transition-state theory on rev-vdW-DF2 on r2SCAN+rVV10 geometries gives one HCl molecule in hydrogenated amorphous silicon carbonitride (SiCN:H) with 39% H (modelled as Si36N22C28H54) (remark: not checked against measurements; the glass is a bond-switching model; for the intact gas, which may also react with the glass; uncertain by an order of magnitude or more; a real film may be far more permeable; in some cells what the saddle joins is unconfirmed, or the top is approximate, as no saddle converged, or the gas reacts beyond the saddle, or one of the path's saddles is unconfirmed, so the barrier may be too low) a median log10 gas permeability over 5 cells (mol·m⁻¹·s⁻¹·Pa⁻¹, dilute limit, 200 °C) of -23.5 and a median log10 gas permeability over 5 cells (mol·m⁻¹·s⁻¹·Pa⁻¹, dilute limit, 400 °C) of -20.9.

transition-state theory on rev-vdW-DF2 on r2SCAN+rVV10 geometries predicts that one Xe atom in amorphous silicon oxyfluoride (SiOF) whose F atomic fraction is 7% (represented by Si36F8O68) (remark: not checked against measurements; the glass is a bond-switching model; uncertain by an order of magnitude or more; a real film may be far more permeable) has a median log10 gas permeability over 5 cells (mol·m⁻¹·s⁻¹·Pa⁻¹, dilute limit, 25 °C) of -39.8, a median log10 gas permeability over 5 cells (mol·m⁻¹·s⁻¹·Pa⁻¹, dilute limit, 200 °C) of -30.4, a median log10 gas permeability over 5 cells (mol·m⁻¹·s⁻¹·Pa⁻¹, dilute limit, 400 °C) of -25.6 and a median log10 gas permeability over 5 cells (mol·m⁻¹·s⁻¹·Pa⁻¹, dilute limit, 900 °C) of -20.8.

transition-state theory on r2SCAN on r2SCAN+rVV10 geometries predicts that one N2 molecule in amorphous SiOCN (hydrogen content 11 at.%, cell composition Si40O40N18C10H14) (remark: not checked against measurements; the glass is a bond-switching model; for the intact gas, which may also react with the glass; uncertain by an order of magnitude or more; a real film may be far more permeable) has a median log10 gas permeability over 5 cells (mol·m⁻¹·s⁻¹·Pa⁻¹, dilute limit, 25 °C) of -34.2, a median log10 gas permeability over 5 cells (mol·m⁻¹·s⁻¹·Pa⁻¹, dilute limit, 200 °C) of -27.1 and a median log10 gas permeability over 5 cells (mol·m⁻¹·s⁻¹·Pa⁻¹, dilute limit, 400 °C) of -23.4.

transition-state theory on r2SCAN+rVV10 gives one HCl molecule in borophosphosilicate glass (BPSG) with 3 B and 2 P atoms per 14 Si atoms (Si28B6P4O75 cell) (at one cell's bottleneck, in a ring of 7 Si, 2 B and 9 O atoms, centred 2.1 Å from the nearest atom of the undisturbed glass, closest contact H to O 1.95 Å) (remark: not checked against measurements; the glass is a bond-switching model; for the intact gas, which may also react with the glass; the top is approximate, as no saddle converged; uncertain by an order of magnitude or more; a real film may be far more permeable) a decadic logarithm of the gas permeability coefficient in mol·m⁻¹·s⁻¹·Pa⁻¹ for that cell at infinite dilution and 200 °C of -21.1, a decadic logarithm of the gas permeability coefficient in mol·m⁻¹·s⁻¹·Pa⁻¹ for that cell at infinite dilution and 400 °C of -19.2 and a decadic logarithm of the gas permeability coefficient in mol·m⁻¹·s⁻¹·Pa⁻¹ for that cell at infinite dilution and 900 °C of -17.2.

transition-state theory on r2SCAN+rVV10 gives one N2 molecule in hydrogenated amorphous silicon carbonitride (SiCN:H) with 21% H (modelled as Si46N32C26H28) (at one cell's bottleneck, in a ring of 9 Si, 4 C and 5 N atoms, centred 1.38 Å from the nearest atom of the undisturbed glass, closest contact N to H 1.92 Å) (remark: not checked against measurements; the glass is a bond-switching model; for the intact gas, which may also react with the glass; uncertain by an order of magnitude or more; a real film may be far more permeable) a decadic logarithm of the gas permeability coefficient in mol·m⁻¹·s⁻¹·Pa⁻¹ for that cell at infinite dilution and 25 °C of -57.0, a decadic logarithm of the gas permeability coefficient in mol·m⁻¹·s⁻¹·Pa⁻¹ for that cell at infinite dilution and 200 °C of -41.6 and a decadic logarithm of the gas permeability coefficient in mol·m⁻¹·s⁻¹·Pa⁻¹ for that cell at infinite dilution and 400 °C of -33.8.

transition-state theory on r2SCAN+rVV10 predicts that one NO molecule in amorphous Si-O-C network in which 9% of the atoms are C and none are H (model stoichiometry Si42C10O64) (at one cell's bottleneck, in a ring of 7 Si and 7 O atoms, centred 2.29 Å from the nearest atom of the undisturbed glass, closest contact O to O 2.50 Å) (remark: not checked against measurements; the glass is a bond-switching model; the search can miss sites where the gas takes an electron or reacts; the barrier is only a lower bound for its path; uncertain by an order of magnitude or more; a real film may be far more permeable) has a decadic logarithm of the gas permeability coefficient in mol·m⁻¹·s⁻¹·Pa⁻¹ for that cell at infinite dilution and 25 °C of -23.5, a decadic logarithm of the gas permeability coefficient in mol·m⁻¹·s⁻¹·Pa⁻¹ for that cell at infinite dilution and 200 °C of -20.5, a decadic logarithm of the gas permeability coefficient in mol·m⁻¹·s⁻¹·Pa⁻¹ for that cell at infinite dilution and 400 °C of -18.9 and a decadic logarithm of the gas permeability coefficient in mol·m⁻¹·s⁻¹·Pa⁻¹ for that cell at infinite dilution and 900 °C of -17.2.

transition-state theory on rev-vdW-DF2 on r2SCAN+rVV10 geometries predicts that one CO2 molecule in amorphous SiBCN (hydrogen content 8 at.%, cell composition Si28B24N54C8H10) (remark: not checked against measurements; the glass is a bond-switching model; for the intact gas, which may also react with the glass; may be too low, as a cell with no path isn't counted; uncertain by an order of magnitude or more; a real film may be far more permeable; in some cells the gas reacts beyond the saddle) has a median log10 gas permeability over 3 cells (mol·m⁻¹·s⁻¹·Pa⁻¹, dilute limit, 200 °C) of -26.3 and a median log10 gas permeability over 3 cells (mol·m⁻¹·s⁻¹·Pa⁻¹, dilute limit, 400 °C) of -23.1.

transition-state theory on r2SCAN+rVV10 predicts that one HCl molecule in densified amorphous SiO2 (at one cell's bottleneck, in a ring of 9 Si and 9 O atoms, centred 1.99 Å from the nearest atom of the undisturbed glass, closest contact H to O 1.51 Å) (remark: not checked against measurements; the glass is a bond-switching model; for the intact gas, which may also react with the glass; the top is approximate, as no saddle converged; uncertain by an order of magnitude or more; a real film may be far more permeable) has a decadic logarithm of the gas permeability coefficient in mol·m⁻¹·s⁻¹·Pa⁻¹ for that cell at infinite dilution and 25 °C of -54.6, a decadic logarithm of the gas permeability coefficient in mol·m⁻¹·s⁻¹·Pa⁻¹ for that cell at infinite dilution and 200 °C of -40.4, a decadic logarithm of the gas permeability coefficient in mol·m⁻¹·s⁻¹·Pa⁻¹ for that cell at infinite dilution and 400 °C of -33.1 and a decadic logarithm of the gas permeability coefficient in mol·m⁻¹·s⁻¹·Pa⁻¹ for that cell at infinite dilution and 900 °C of -25.7.